Computed values

We ran rev-vdW-DF2 on Ru(PF₃)* dissociation into Ru* and PF₃* on P-precovered Ru(0001) (5.9 P/nm²) (simulation cell of 1.02 nm² in the surface plane) (remark: the surface itself rearranges; the barrier may be too low, as DFT didn't follow the whole path) and found that its Ru-P bond length in the transition state (breaking bond) is 3.57 Å, its TS imaginary mode frequency with a frozen slab (absolute value) is 35 cm⁻¹, its net charge on the adsorbate at the saddle point (Bader partitioning) is 0.12 e and its change in forward activation energy on including zero-point energy is -0.04 eV.